Q: What does HSE06 configuration-coordinate curves (equal parabolas), with PBE+U band edges corrected to HSE06 give for Li–O in Al27Ga9N36?
A: The hole capture barrier is 0.181 eV.

Q: What does HSE06 configuration-coordinate curves (equal parabolas), with PBE+U band edges corrected to HSE06 give for the As dopant in Al4Ga32N36?
A: The hole capture barrier is 0.0705 eV.